DFT results

Crystal	Symmetry	System	Functional	Theoretical VBM–CBM gap [eV]
Hf2NbSe2Te4	P3m1	+0.5% uniaxial strain along [11-20]	HSE06+D3(BJ)	0.00